We ran HSE06 on r²SCAN geometries on an O atom (bonded to 1 In and 2 Ga; 3.48 Å from the defect) at an O vacancy (charge +2; the missing O was bonded to 3 Ga; nearest metals Ga at 1.7 Å, Ga at 2.1 Å, Ga at 2.2 Å, Ga at 2.5 Å and Ga at 3.3 Å) in indium gallium oxide (amorphous, 1 In per 5 Ga) (remark: such values missed their lab check; a learned potential made the glass) and found that its ¹⁷O quadrupolar coupling constant C_Q is 5.62 MHz.

When an O atom (bonded to 1 Ga and 3 Zn; to 1 Ga and 2 Zn without the defect; 3.70 Å from the defect) at an O vacancy holding one H (charge +1; as H on metal; the missing O was bonded to 1 Ga and 3 Zn; nearest metals Ga at 1.7 Å, Zn at 2.0 Å, Zn at 2.3 Å, Zn at 2.4 Å and Zn at 3.4 Å) in gallium zinc oxide (amorphous, 1 Ga per 5 Zn) is calculated with DFT-r2SCAN (remark: such values missed their lab check; a learned potential made the glass), the ¹⁷O quadrupolar coupling constant C_Q is -1.39 MHz and the electric-field-gradient (EFG) asymmetry η is 0.39.

When an O atom (bonded to 5 Zn; 2.96 Å from the defect) at interstitial H (charge -1; as H on metal; nearest metals Zn at 1.5 Å, Zn at 1.8 Å, Zn at 2.1 Å, Zn at 2.7 Å and Zn at 3.1 Å) in indium zinc oxide (amorphous, 1 In per 3 Zn) is calculated with HSE06 on r²SCAN geometries (remark: such values missed their lab check; a learned potential made the glass; usually not the lowest form at this charge), the ¹⁷O quadrupolar coupling constant C_Q is 1.87 MHz.

When an O atom (bonded to 1 In, 1 Ga and 1 Zn; 3.79 Å from the defect) at an O vacancy with one H 4.1 Å away (charge +1; as H on metal; the missing O was bonded to 2 Ga and 1 Zn; the metals nearest to the vacant site are Zn at 2.0 Å, Ga at 2.5 Å, Ga at 3.3 Å, In at 3.6 Å and In at 3.7 Å) in amorphous InGaZnO4 of low density (4.75 g/cm³) is calculated with DFT-r2SCAN (remark: such values missed their lab check; a learned potential made the glass; includes a lasting rearrangement of the glass), the ¹⁷O quadrupolar coupling constant C_Q is 3.67 MHz and the electric-field-gradient (EFG) asymmetry η is 0.53.

We ran LAK on r²SCAN geometries on an O atom (bonded to 1 In and 2 Ga; 3.39 Å from the defect) at interstitial H (charge -1; as H on metal; nearest metals In at 1.7 Å, Ga at 2.5 Å, Ga at 3.1 Å, Ga at 3.1 Å and In at 3.2 Å) in amorphous indium gallium zinc oxide with an atomic ratio of In:Ga:Zn = 1:2:1 (remark: such values missed their lab check; a learned potential made the glass; usually not the lowest form at this charge) and found that its ¹⁷O quadrupolar coupling constant C_Q is 5.28 MHz.

When an O atom (bonded to 1 In and 1 Ga at 1.77 to 2.01 Å) in indium gallium oxide (amorphous, 1 In per 2 Ga) (quenched, defect-free, sample ID 4) is calculated with r²SCAN with semicore states (remark: such values missed their lab check; a learned potential made the glass), the ¹⁷O quadrupolar coupling constant C_Q is -6.24 MHz.

When an O atom (bonded to 1 In, 1 Ga and 1 Zn; 3.26 Å from the defect) at an O vacancy holding one H (charge -1; as H on metal; the missing O was bonded to 1 In, 2 Ga and 1 Zn; nearest metals Zn at 2.1 Å, In at 2.2 Å, Ga at 2.2 Å, Ga at 2.8 Å and Zn at 3.1 Å) in amorphous indium gallium zinc oxide with an atomic ratio of In:Ga:Zn = 1:4:1 is calculated with LAK on r²SCAN geometries (remark: such values missed their lab check; a learned potential made the glass; it may ionize in a larger cell; metals trap two of the electrons, and in HSE06 such forms are almost never as stable as charge +1), the ¹⁷O quadrupolar coupling constant C_Q is 4.04 MHz.

When an O atom (bonded to 3 In; 3.51 Å from the defect) at an O vacancy (charge +2; the missing O was bonded to 2 In and 1 Ga; nearest metals Ga at 2.1 Å, In at 2.3 Å, In at 2.4 Å, In at 3.4 Å and In at 3.6 Å) in indium gallium oxide (amorphous, 2 In per 1 Ga) is calculated with HSE06 on r²SCAN geometries (remark: such values missed their lab check; a learned potential made the glass), the ¹⁷O quadrupolar coupling constant C_Q is 4.89 MHz.